First-principles data

single Pt adatom on 1.5%-biaxially-tensile-strained monolayer WS₂ by r2SCAN+rVV10 → shortest distance to an S atom at the most stable adsorption site 2.30 angstrom, vertical adatom height in the most favourable adsorption site, referenced to the clean surface's outermost atom 1.20 angstrom, Bader charge at the most stable site 0.05 e, unsigned Hirshfeld spin moment of the adatom in its ground-state adsorption site 0.00 μB
single Ni adatom on 3%-biaxially-tensile-strained monolayer MoS₂ by r2SCAN+rVV10 → shortest distance to an S atom at the most stable adsorption site 2.12 angstrom, vertical adatom height in the most favourable adsorption site, referenced to the clean surface's outermost atom 0.93 angstrom, Bader charge at the most stable site 0.42 e, unsigned Hirshfeld spin moment of the adatom in its ground-state adsorption site 0.00 μB
lone S adatom on an octahedrally coordinated (1T) ZrS₂ monolayer by r2SCAN+rVV10 → nearest-neighbour distance to S at the saddle point for the most facile hop 2.31 angstrom, height above the topmost atom of the clean surface at the saddle point of the lowest-barrier hop 0.97 angstrom, q_Bader(TS), lowest-barrier hop -0.28 e, adatom spin moment magnitude (Hirshfeld) at the lowest-barrier hopping saddle point 0.00 μB